Q: What does r2SCAN+rVV10 give for a (121)-oriented orthorhombic Cs3BiTe3 surface (Pnma, orthorhombic)?
A: The γ_surf is 0.2 J m⁻².

Q: What does DFT (r2SCAN) give for the (01-15) surface of TiMo2C2 (R-3m)?
A: The γ_surf is 1.8 J m⁻².

Q: What does DFT (r2SCAN) give for the (101) surface of Na2Mg2Al(PO4)3 (Iba2)?
A: The γ_surf is 1.2 J m⁻².

Q: What does DFT (r2SCAN) give for a (001)-oriented orthorhombic WMoB4 surface (Pmmn, orthorhombic)?
A: The γ_surf is 3.1 J m⁻².

Q: What does DFT (r2SCAN) give for a (110)-oriented orthorhombic AgCu2PSe4 surface (Pmn21, orthorhombic)?
A: The γ_surf is 0.2 J m⁻².

Q: What does DFT (r2SCAN) give for a (210)-oriented tetragonal Nb2RhB2 surface (P4/mnc, tetragonal)?
A: The γ_surf is 2.8 J m⁻².

Task: estimate the r2SCAN+rVV10 result for a (01-18)-oriented rhombohedral SiBCP surface (R3m, rhombohedral) (remark: may be polar).
Answer: γ_surf 2.4 J m⁻²

Q: What does DFT (r2SCAN) give for a (01-12)-oriented rhombohedral LiVO3 surface (R3c, rhombohedral)?
A: The γ_surf is 0.8 J m⁻².